Calculated properties

Compound  System  Method  Remark  Magnetic moment of the Ti impurity [μ_B]
titanium at the Σ17 (410)[001] symmetric tilt grain boundary in fcc copper  substituting for Cu, 1.26 solute atoms per nm²  r2SCAN meta-GGA  the functionals differ on the solute's moment  0.65